{"compound": "InNb4C2O", "space_group": "P-6m2", "method": "r2SCAN", "unscreened Drude ħω_p [eV]": 4.66, "lowest principal unscreened plasma frequency [eV]": 2.08, "lowest bulk plasmon energy [eV]": 17.52, "negative of the ratio of the real to the imaginary part of the permittivity at 633 nm": 0.00, "αs (opaque sample) [%]": 42, "VLT (10 nm film) [%]": 28}
{"compound": "In5MoHf6", "space_group": "Cmmm", "method": "r2SCAN", "average net Bader charge per Hf atom [e]": 0.89, "average net Bader charge per Mo atom [e]": -1.05, "average net Bader charge per In atom [e]": -0.86}
{"compound": "SrYB2O6", "space_group": "R-3", "method": "HSE06", "computed energy band gap [eV]": 0.00}
{"compound": "NaCs2SbBr6", "space_group": "Fm-3m", "method": "HSE06", "computed Eg^dir [eV]": 3.41, "computed Eg^SOC [eV]": 3.08, "computed smallest direct gap including spin–orbit coupling (SOC) [eV]": 3.32}
{"compound": "LiCs2SbCl6", "space_group": "Fm-3m", "method": "r²SCAN+rVV10", "E_above_hull [meV atom⁻¹]": 0.0, "atomization energy per atom [eV per atom]": 3.25, "calculated density [g cm⁻³]": 3.57, "E_form (SOC) [eV per atom]": -1.860}
{"compound": "C24H44Cu2O10", "space_group": "P-1", "method": "r²SCAN+rVV10", "average net Bader charge per Cu atom [e]": 1.20, "average net Bader charge per H atom [e]": 0.02, "average net Bader charge per C atom [e]": 0.37, "average net Bader charge per O atom [e]": -1.20}
{"compound": "Ga3RuCo2Zr3", "space_group": "P-62m", "method": "r2SCAN", "bare plasma frequency ωpl [eV]": 2.56, "RMS Fermi velocity [×10⁵ m/s]": 2.70, "ρλ [×10⁻¹⁶ Ω m²]": 21.8, "minimum plasma frequency [eV]": 2.26, "maximum Drude plasma frequency [eV]": 2.69, "best-axis ρλ [×10⁻¹⁶ Ω m²]": 19.7}
{"compound": "Zn3Pd2Hf2", "space_group": "C2/m", "method": "r2SCAN", "imaginary part of the interband dielectric function at 0.5 eV": 69, "imaginary part of the interband dielectric function at 0.75 eV": 51, "imaginary part of the interband dielectric function at 1 eV": 40, "imaginary part of the interband dielectric function at 1.25 eV": 33, "imaginary part of the interband dielectric function at 1.5 eV": 26, "imaginary part of the interband dielectric function at 2 eV": 17}
{"compound": "IrNiLa2B2N2", "space_group": "P-4m2", "method": "r2SCAN", "shear modulus [GPa]": 84.5, "Young's modulus (Y) [GPa]": 219, "negative ratio of transverse to axial strain": 0.30, "calculated density [g cm⁻³]": 8.88, "bulk modulus [GPa]": 179, "A^U": 0.25}
{"compound": "Rb4CeAc3S8", "space_group": "R-3m", "method": "r²SCAN+rVV10", "m*_DOS (electrons) [m_0]": 11, "effective density of states at the conduction band edge at 300 K [cm^-3]": 8.8e+20, "energy difference from the first conduction band to the next with the same spin [eV]": 0.01, "energy separation to the opposite-spin conduction band minimum [eV]": 0.11, "hole density-of-states effective mass [m_0]": 16, "effective DOS Nv (T = 300 K) [cm^-3]": 1.6e+21}
{"compound": "Mn2ScO5", "space_group": "Pbam", "method": "r²SCAN+U", "largest on-site spin moment (sphere-integrated) [μB]": 3.28, "average spin splitting in the highest 1 eV of occupied states [eV]": 0.031, "average spin splitting in the lowest 1 eV of unoccupied states [eV]": 0.015, "altermagnetic stabilisation energy, min E_other − min EAM [meV per magnetic atom]": 1.4}
{"compound": "K3SnCl6", "space_group": "R-3", "method": "r²SCAN+rVV10", "nearest-neighbour bond length d(Sn–Cl) [Å]": 2.46, "nearest-neighbour bond length d(K–Cl) [Å]": 3.02}
{"compound": "NiAuBi3", "space_group": "P21/m", "method": "r²SCAN+rVV10", "Fermi-level density of states g(EF) in the presence of SOC [per eV per atom]": 0.47}
{"compound": "RbTlHg2Br8", "space_group": "P-1", "method": "r²SCAN+rVV10", "occupied Hg 5d band center relative to the valence band maximum [eV]": -5.73, "n(Br 4p) per atom summed over filled states": 5.4, "occupied Br 4p band center relative to the valence band maximum [eV]": -1.42}
{"compound": "RhSCl", "space_group": "P3m1", "method": "r²SCAN+rVV10", "E(VB) − E(VB−1) [eV]": 0.91}
{"compound": "YbLiSe2", "space_group": "P6_3/mmc", "method": "r2SCAN", "ΔEf [eV per atom]": -1.70}